compound, symmetry, system, method, remark, spin-up minus spin-down electron count in the atom's Voronoi cell [electrons], integrated p spin density inside the atomic PAW sphere [electrons], atomic d spin population ρ_d (PAW sphere) [electrons]
monoclinic HfO2, "P21/c, monoclinic", "S incorporated on the O sublattice next to Ca incorporated on the Hf sublattice, charge -1, spin 1/2, on the O site with 3 Hf at a mean 2.08 Å, about C1 symmetry, nucleus: Hf with 6 O at 2.03 to 2.20 Å and 1 S at 2.47 Å, 2.47 Å from the atom with the most spin", HSE06, this charge is never the stable one, 0.000, -0.001, -0.002